Calculated properties

r2SCAN meta-GGA gives ZnSnGe$_2$O$_6$ in C2/c, monoclinic an energy above hull (E$_{hull}$) of 106 meV atom⁻¹, a cohesive energy per atom of 4.57 eV atom⁻¹, a mass density of 4.82 g/cm³ and a formation energy with SOC of -1.610 eV atom⁻¹. r2SCAN+rVV10 gives NaAgSn2I6 in R3 an energy above hull (E$_{hull}$) of 35 meV atom⁻¹, a cohesive energy per atom of 2.62 eV atom⁻¹, a mass density of 4.99 g/cm³ and a formation energy with SOC of -0.608 eV atom⁻¹.